{"compound": "WS2 monolayer in contact with Sb(0001)", "method": "r2SCAN+rVV10 with HSE06 band edges", "remark": "this method failed a lab check: a barrier's change between two contacts, against spectra", "electron barrier [eV]": 0.371, "hole barrier [eV]": 1.70}
{"compound": "Pm-3m Rb3AuO(100) on F-43m GaAs(100), fit 2", "method": "r2SCAN+rVV10", "shortest distance across [Å]": 1.79, "interface dipole [eV]": -2.73}
{"compound": "413 MAX phase AlTi4N3(0001)/rhombohedral NdAlO3(10-11)", "method": "r2SCAN+rVV10", "shortest distance across [Å]": 2.00, "interface dipole [eV]": 1.56}
{"compound": "chalcopyrite AgGaTe2(110) with a D022 NbGa3(101) overlayer", "method": "r2SCAN+rVV10 with HSE06 band edges", "remark": "this method failed a lab check: a barrier's change between two metals on one substrate", "electron barrier [eV]": 0.416, "hole barrier [eV]": 0.642}
{"compound": "orthorhombic BaSiO3(001) with a hexagonal NbB2(10-11) overlayer", "method": "r2SCAN+rVV10 with HSE06 band edges", "remark": "this method failed a lab check: a barrier's change between two metals on one substrate", "electron barrier [eV]": 1.55, "hole barrier [eV]": 4.91}
{"compound": "tetragonal Ca2ZnN2(001)/cubic BaSnO3(100)", "method": "r2SCAN+rVV10", "work of separation [J/m²]": 1.85, "shortest distance across [Å]": 2.12, "interface dipole [eV]": -1.65}
{"compound": "cubic Ta3Al2C(110)/fcc Cu(110), fit 2", "method": "r2SCAN+rVV10", "work of separation [J/m²]": 3.81, "shortest distance across [Å]": 2.27, "contact potential [eV]": -0.417}
{"compound": "B2 HoRh(110)/hcp Tl(10-11)", "method": "r2SCAN+rVV10", "work of separation [J/m²]": 1.79, "shortest distance across [Å]": 2.71, "contact potential [eV]": 0.170}
{"compound": "cubic SrZrO3(100) with an orthorhombic NiSi(001) overlayer", "method": "r2SCAN+rVV10 with HSE06 band edges", "remark": "this method failed a lab check: a barrier's change between two metals on one substrate", "electron barrier [eV]": 1.30, "hole barrier [eV]": 3.55}
{"compound": "cubic YMg(110)/C15 YPt2(110)", "method": "r2SCAN+rVV10", "work of separation [J/m²]": 3.23, "shortest distance across [Å]": 2.57, "contact potential [eV]": -0.669}
{"compound": "hexagonal TaS2(0001)/orthorhombic SrCO3(100)", "method": "r2SCAN+rVV10", "shortest distance across [Å]": 2.84, "interface dipole [eV]": 0.138}
{"compound": "scheelite-type ZrGeO4(001)/cubic Lu2Ti2O7(100)", "method": "r2SCAN+rVV10", "work of separation [J/m²]": 1.92, "shortest distance across [Å]": 2.04, "interface dipole [eV]": -0.0308}
{"compound": "orthorhombic GaO2H(100) on top of tetragonal SnO2(110)", "method": "r2SCAN+rVV10 with HSE06 band edges", "valence offset (film less substrate) [eV]": 0.00480, "conduction offset (film less substrate) [eV]": 2.68}
{"compound": "ZrS3 monolayer in contact with Sc(0001)", "method": "r2SCAN+rVV10 with HSE06 band edges", "remark": "the sheet didn't stay whole; this method failed a lab check: a barrier's change between two contacts, against spectra", "electron barrier [eV]": -0.0219, "hole barrier [eV]": 2.05}
{"compound": "orthorhombic GeS(100)/monoclinic Nb2O5(100)", "method": "r2SCAN+rVV10", "work of separation [J/m²]": 0.366, "shortest distance across [Å]": 2.08, "interface dipole [eV]": 0.113}
{"compound": "Sb3Al/a-HfO2 gate stack", "method": "r2SCAN meta-GGA", "remark": "a learned potential made the glass", "work function of the parted electrode [eV]": 4.36, "unrelaxed work of separation [J/m²]": 1.30}